Simulation summary

PdPtCu2 [R3m] / r²SCAN / interband ε2 (0.5 eV): 45 / interband ε2 (0.75 eV): 40 / interband ε2 (1 eV): 35 / interband ε2 (1.25 eV): 27 / interband ε2 (1.5 eV): 23 / interband ε2 (2 eV): 17